DFT results

formula, case, functional, remark, result
a-SiO2 (4.1 OH/nm²), "reaction O-H* + O-Sn(OH)3* → (O)2Sn(OH)2* + H2O (condensation; following O-H* + SnCl4 → O-SnCl3* + HCl and then O-SnCl3* + H2O → O-SnCl2(OH)* + HCl and then O-SnCl2(OH)* + H2O → O-SnCl(OH)2* + HCl and then O-SnCl(OH)2* + H2O → O-Sn(OH)3* + HCl; the grafted Sn is bonded to one O and one OH of the surface), lateral cell size 1.45 nm²", r²SCAN+rVV10, one patch of a glass that a learned potential made, "slab HOMO energy vs. vacuum after reaction (any gas-phase product removed) -8.40 eV; slab ε_LUMO referenced to the vacuum level (after the step, any evolved gas removed) -3.43 eV; post-step minus pre-step surface dipole moment per cell (outward positive, any released gas excluded) -0.30 e Å"
"hydroxylated α-Al2O3(0001), with 5.1 terminal OH and 5.1 bridging OH per nm²", "reaction O-H* + ZnEt2 → O-ZnEt* + C2H6 (first ligand exchange), 1.37 nm² cell", r²SCAN+rVV10, -, "slab HOMO energy vs. vacuum after reaction (any gas-phase product removed) -6.23 eV; slab ε_LUMO referenced to the vacuum level (after the step, any evolved gas removed) -1.84 eV; post-step minus pre-step surface dipole moment per cell (outward positive, any released gas excluded) 0.62 e Å"
"Si(110), with one H on each top Si atom", "etch step (*Si)(*SiH)2Si• + CH3F(g) → (*Si)(*SiH)2SiF + CH3(g) (the dangling bond taking F from CH3F), 1.25 nm² cell", r²SCAN+rVV10, "its k-points omit Γ, so the gap may be too wide", "energy of the highest occupied state of the initial slab, referenced to vacuum -5.07 eV; vacuum-referenced lowest unoccupied eigenvalue of the slab prior to the step -3.87 eV; slab HOMO energy vs. vacuum after reaction, with any gas-phase product removed -5.45 eV"